Simulation summary

We ran TASK on interstitial H near the interface of nitrided SiO2 on 4H-SiC(11-20) (1.5 Å into the amorphous SiO2 from interface 2, bonded to 1 N at charge +1, bonded to 1 Si at charge -1) (remark: one site in one model; its depth differs with its charge; the same calculation in HSE06 missed its lab check) and found that its ε(+1/-1) − E_VBM, 4H-SiC is 2.16 eV.